Simulation summary

When SbTe$_{2}$ (Cmce, orthorhombic) is calculated with r2SCAN+rVV10, the width of the hyperbolic region is 0.02 eV and the ⟨ε$_{2}$^inter⟩ (800–2500 nm) is 23.
We ran DFT (r2SCAN) on Ag$_{5}$F$_{6}$ (C2/m, monoclinic) and found that its width of the hyperbolic region is 1.26 eV and its ⟨ε$_{2}$^inter⟩ (800–2500 nm) is 1.9.
We ran DFT (r2SCAN) on In$_{6}$IrGe$_{2}$ (P-62m, hexagonal) and found that its width of the hyperbolic region is 0.00 eV and its ⟨ε$_{2}$^inter⟩ (800–2500 nm) is 58.
We ran DFT (r2SCAN) on Cd$_{2}$Hg (I4/mmm, tetragonal) and found that its width of the hyperbolic region is 0.00 eV and its ⟨ε$_{2}$^inter⟩ (800–2500 nm) is 35.
When ScMgZrZn (P4mm) is calculated with DFT (r2SCAN), the width of the hyperbolic region is 0.00 eV and the ⟨ε$_{2}$^inter⟩ (800–2500 nm) is 36.
We ran DFT (r2SCAN) on MoNb$_{2}$Ti$_{4}$ (P-1, triclinic) and found that its width of the hyperbolic region is 0.00 eV and its ⟨ε$_{2}$^inter⟩ (800–2500 nm) is 60.
We ran DFT (r2SCAN) on Zn$_{4}$IrRh$_{3}$ (P4/mmm, tetragonal) and found that its width of the hyperbolic region is 0.00 eV and its ⟨ε$_{2}$^inter⟩ (800–2500 nm) is 13.
We ran DFT (r2SCAN) on Au$_{5}$Y$_{3}$ (P-62m, hexagonal) and found that its width of the hyperbolic region is 0.00 eV and its ⟨ε$_{2}$^inter⟩ (800–2500 nm) is 45.
We ran DFT (r2SCAN) on MoSi2-type AlAu$_{2}$ and found that its width of the hyperbolic region is 0.00 eV and its ⟨ε$_{2}$^inter⟩ (800–2500 nm) is 16.
When Ga$_{6}$RuCa$_{2}$ (P-3m1, trigonal) is calculated with DFT (r2SCAN), the width of the hyperbolic region is 0.00 eV and the ⟨ε$_{2}$^inter⟩ (800–2500 nm) is 59.
When Cu$_{2}$Mg$_{2}$Y (P2$_{1}$/m, monoclinic) is calculated with DFT (r2SCAN), the width of the hyperbolic region is 0.00 eV and the ⟨ε$_{2}$^inter⟩ (800–2500 nm) is 35.
When Ga$_{3}$PdSr$_{4}$ (Pmm2, orthorhombic) is calculated with DFT (r2SCAN), the width of the hyperbolic region is 0.00 eV and the ⟨ε$_{2}$^inter⟩ (800–2500 nm) is 28.